TiN [Fm-3m, cubic], Bi solute, rich limits set by the pure elements or spontaneous vacancies, ignoring other compounds
functional: optB86b-vdW on r2SCAN geometries
remark: the same calculation in r2SCAN missed its lab check
equilibrium activation energy for diffusion by the Ti vacancy mechanism, relative to its most stable site (Ti-rich limit): 5.65 eV
Q (V_N mechanism, equilibrium, Ti-rich, from the most stable site): 3.90 eV
Q (V_Ti mechanism, equilibrium, N-rich, from the most stable site): 3.13 eV
equilibrium activation energy for diffusion by the N vacancy mechanism, relative to its most stable site (N-rich limit): 11.45 eV

Ti2N [P42/mnm], dissolved In, rich limits set by the pure elements or spontaneous vacancies, ignoring other compounds
functional: r²SCAN
remark: this method missed its lab check; this route is in doubt
equilibrium activation energy for diffusion by the Ti vacancy mechanism, relative to its most stable site (Ti-rich limit): 5.19 eV
Q (V_Ti mechanism, equilibrium, N-rich, from the most stable site): 2.99 eV

TiB2 [P6/mmm], dissolved Cd, rich limits set by the pure elements or spontaneous vacancies, ignoring other compounds
functional: PBEsol on r2SCAN geometries
remark: the same calculation in r2SCAN missed its lab check; may not be converged with the cell's size; this route is in doubt
equilibrium activation energy for diffusion by the Ti vacancy mechanism, relative to its most stable site (Ti-rich limit): 11.47 eV
Q (V_Ti mechanism, equilibrium, B-rich, from the most stable site): 7.67 eV